DFT results

HfO2 on Si(001), O vacancy (charge +2; 3.2 Å into the amorphous HfO2 from the interface; nearest its centre are Hf at 2.3 Å, Hf at 2.4 Å and O at 2.5 Å) in a stack by PBEsol on HSE06 geometries (remark: atoms' shifts narrowly missed their lab check; one small model of the interface) => initial-state O 1s binding-energy shift caused by the defect (one atom 3.2 Å from the defect's centre, the higher in value of 2 sorts there) 0.55 eV, initial-state Hf 4f binding-energy shift caused by the defect (one atom 3.6 Å from the defect's centre, the lower in value of 2 sorts there) 0.53 eV, initial-state Hf 4f binding-energy shift caused by the defect (one atom 3.6 Å from the defect's centre, the higher in value of 2 sorts there) 0.66 eV, initial-state O 1s binding-energy shift caused by the defect (one atom 3.7 Å from the defect's centre) 0.55 eV, initial-state O 1s binding-energy shift caused by the defect (one atom 4.0 Å from the defect's centre) 0.19 eV
wurtzite GaN [P63mc], Ca on Ga's site next to P on N's site, net spin 0 μB at charge +3 and 1 μB at charge +2, in a metastable form at charge +3 by HISS (remark: it has rearranged away from the named sites; one charge is never the lowest (negative U); the same atoms are lower as another defect; such barriers missed their lab check, and real ones can be far lower) => classical capture barrier from the configuration-coordinate curves (hole capture at charge +2) 0.04 eV, Marcus capture barrier (hole capture at charge +2) 0.04 eV
gallium zinc oxide (amorphous, 5 Ga per 1 Zn), O atom (bonded to 3 Ga; 3.20 Å from the defect) at interstitial H (charge +1; as a hydroxyl; nearest metals Ga at 2.4 Å, Ga at 2.5 Å, Ga at 2.9 Å, Ga at 3.0 Å and Ga at 3.0 Å) by HSE06 on r2SCAN geometries (remark: such values missed their lab check; a learned potential made the glass) => quadrupole coupling C_Q of ¹⁷O 6.22 MHz
wurtzite GaN with Zn on 16.7% of the cation sites and Ti on 16.7% of the cation sites, (0001) film at +2% biaxial strain, one quasi-random Ga32Zn8Ti8N48 cell, lowest unconstrained path found for polarization reversal in 48 formula units by r2SCAN+rVV10 => volume per cation site (at the transition state) 23.96 Å³, c/a ratio (at the transition state) 1.577, calculated band gap (at the transition state) 1.27 eV
w-aluminium nitride, N–Ga defect pair (N_i–Ga_Al), q = +3 by r2SCAN meta-GGA (remark: such values missed their lab check) => initial-state N 1s binding-energy shift from the perfect crystal (one atom 1.2 Å from the defect's centre) 7.66 eV, initial-state N 1s binding-energy shift from the perfect crystal (one atom 1.6 Å from the defect's centre) 7.49 eV, initial-state N 1s binding-energy shift from the perfect crystal (one atom 2.0 Å from the defect's centre) 1.98 eV, initial-state N 1s binding-energy shift from the perfect crystal (one atom 2.4 Å from the defect's centre) 1.90 eV, initial-state N 1s binding-energy shift from the perfect crystal (one atom 2.5 Å from the defect's centre) 1.98 eV, initial-state N 1s binding-energy shift from the perfect crystal (one atom 2.8 Å from the defect's centre) 1.56 eV
α-Al2O3 [R-3c], N on O's site next to Zr on Al's site, charge +1, spin 1/2, about C1 symmetry, nucleus: O with 4 Al at 1.86 to 1.98 Å, 2.66 Å from the atom with the most spin by PBEsol on HSE06 geometries => isotropic ¹⁷O hyperfine coupling a -2.80 MHz, axial ¹⁷O hyperfine coupling b (A∥ = a + 2b) -5.61 MHz, quadrupole coupling eQVzz/h of ¹⁷O 2.11 MHz, net spin on the atom (in its Voronoi cell) 0.032 electrons
amorphous InGaZnO4, O atom (bonded to 2 In, 1 Ga and 1 Zn; 2.59 Å from the defect) at an O vacancy (charge +2; the missing O was bonded to 2 Ga and 1 Zn; nearest metals Zn at 2.1 Å, Ga at 2.4 Å, Zn at 2.9 Å, Ga at 2.9 Å and In at 3.1 Å) by LAK on r2SCAN geometries (remark: such values missed their lab check; a learned potential made the glass) => quadrupole coupling C_Q of ¹⁷O -2.02 MHz
tetragonal zirconium(IV) silicate (ZrSiO4) [I4_1/amd], O vacancy, total magnetic moment 0 μB for q = +2 and 1 μB for q = +1 by r2SCAN meta-GGA (remark: one charge is never the lowest (negative U)) => mass-weighted displacement ΔQ between the charge states (+2/+1) 6.47 amu^½ Å, largest displacement of an atom between the charge states (+2/+1) 0.85 Å
(111) face of bare platinum, ordered monolayer of the phosphonic acid C18H39O3P (R-PO(OH)2 → RPO3H* + ½ H2, R = octadecyl) by BEEF-vdW on rev-vdW-DF2 geometries (remark: not checked against measurements; a small difference, which magnifies errors; at one density or more, includes a rearrangement of the surface) => reaction energy per added molecule (on going from 4.28 to 5.00 per nm², negative if favourable) 0.6 eV
gas-phase dissociation Hf(OMe)4(py) → Hf(OMe)3(py) + OCH3, py: pyridine by r2SCAN-D4//ωB97X-D3(BJ) (remark: not checked against measurements) => bond dissociation energy at 0 K 4.03 eV
t-hafnium(IV) oxide, La on the Hf site by r2SCAN meta-GGA => unpaired electrons (charge +1) 0.0
β phase of the clean GaAs(001)-c(4×4) surface, reaction GeH4(g) → GeH3* + H* (dissociative adsorption) at the two atoms of one dimer (bare As and bare As), at the center dimer of a dimer block, 1.28 nm² supercell by r2SCAN+rVV10 (remark: not checked against measurements; other bonds change too) => reaction energy (from the separated reactants to the product) 0.55 eV
C in place of Si at the coincidence heterointerface of tetragonal WSi2(110) and Si-terminated zinc-blende (3C) SiC(111), 0.71 nm² of interface per solute atom, surface cell ratio 4:9, relative rotation 0.2°, residual SiC strain -1.7% / -2.5% by RPBE (remark: the same calculation in r2SCAN missed its lab check; an idealized interface, with no sites tried inside the SiC; a lower, rearranged form isn't counted; includes a transfer of charge that parted faces wouldn't have) => Rice-Wang change in the work of separation per solute atom (negative if embrittling) (solute on the SiC fracture surface) -0.87 eV
Janus monolayer SnGeTe2 of SnS type with Ge–Te in the top sublayer and Sn–Te in the bottom sublayer, after relaxation of an initially polar structure by r2SCAN+rVV10 (remark: not checked against measurements) => valence band maximum relative to the vacuum above (at 0.80 of the way from Γ to X) -4.486 eV, conduction band minimum relative to the vacuum above (at 0.12 of the way from Y to S) -3.509 eV
amorphous In-Ga-Zn-O (In:Ga:Zn = 3:1:2), O atom (bonded to 2 In, 1 Ga and 1 Zn; 3.45 Å from the defect) at interstitial H (charge +1; as a hydroxyl; nearest metals In at 2.5 Å, Ga at 2.5 Å, In at 2.6 Å, In at 2.7 Å and Zn at 2.8 Å) by r2SCAN meta-GGA (remark: not checked against measurements; a learned potential made the glass; without the cell's charged background, about 0.2 eV higher per unit of positive charge; with the core hole its sign may differ) => initial-state O 1s binding-energy shift (relative to its element's mean in the defect-free film) 0.54 eV, initial-state O 1s binding-energy shift (relative to the same atom without the defect) 0.17 eV
H/Zr(0001) (single adatom) by DFT (PBEsol) (remark: not checked against measurements) => adsorption energy from the free atom (negative if bound) -3.475 eV